[r2SCAN+rVV10] RbTl2LaCl6 in R3: effective mass of electrons = 43.00 mₑ
[r2SCAN+rVV10] tetragonal ZnMnIn4Se8 in P-4: number of 3d electrons per zinc atom in filled states = 10, centre of gravity of the occupied Zn 3d states with respect to the top of the valence band = -6.40 eV, number of 3d electrons per manganese atom in filled states = 5.3, centre of gravity of the occupied Mn 3d states with respect to the top of the valence band = -2.51 eV, number of 5s electrons per indium atom in filled states = 1.0, centre of gravity of the occupied In 5s states with respect to the top of the valence band = -5.96 eV
[r2SCAN+U] monoclinic MnFeO4 in P2/c: shortest Fe–O bond length = 1.89 Å, shortest Mn–O bond length = 1.89 Å
[r²SCAN] tetragonal ordered Mg3In0.25Ga0.75 in P4/mmm: real part of the dielectric function at 633 nm = -29, imaginary relative permittivity (2nk) at 633 nm = 19
[r²SCAN] monoclinic Bi2PdZrO6 in C2: absolute value of the nuclear quadrupole coupling constant of zirconium = 30.0 MHz, maximum zirconium nuclear quadrupole resonance (NQR) frequency = 8.09 MHz
[r2SCAN+rVV10] triclinic C14H9ClN4O5S in P-1: number of 2p electrons per nitrogen atom in filled states = 2.7, centre of gravity of the occupied N 2p states with respect to the top of the valence band = -7.19 eV, number of 3p electrons per sulfur atom in filled states = 4.3, centre of gravity of the occupied S 3p states with respect to the top of the valence band = -1.23 eV, number of 3p electrons per chlorine atom in filled states = 5.0, centre of gravity of the occupied Cl 3p states with respect to the top of the valence band = -3.57 eV
[r²SCAN] rhombohedral Mg4Zn3Ga in R-3m: color coordinate L* = 91, colour parameter a* = 10, colour coordinate b* = 4, C* (CIELAB color) = 11
[r²SCAN] monoclinic Zr6C5 in C2/m: ΔE_f = -1.0 eV/atom
[r2SCAN+rVV10] tetragonal K2MgCdAs2 in P-4m2: effective mass of electrons in the (001) plane = 0.13 mₑ, electron effective mass along the c axis = 0.18 mₑ
[r²SCAN] monoclinic GdLu3S6 in P21/m: magnetisation μ_0M = 0.37 T
[r2SCAN+rVV10] triclinic C12H24CdN10O10 in P-1: bulk modulus B = 20 GPa
[r²SCAN] Rb2RaCd2O4 in C2/m: number of 4p electrons per rubidium atom in filled states = 6.0, centre of gravity of the occupied Rb 4p states with respect to the top of the valence band = -10.32 eV, number of 4d electrons per cadmium atom in filled states = 9.9, centre of gravity of the occupied Cd 4d states with respect to the top of the valence band = -7.00 eV, number of 2p electrons per oxygen atom in filled states = 5.3, centre of gravity of the occupied O 2p states with respect to the top of the valence band = -1.22 eV